Simulation summary

According to HSE06 hybrid DFT, K2PtI4 (space group #123) has a calculated Eg^dir of 2.31 eV.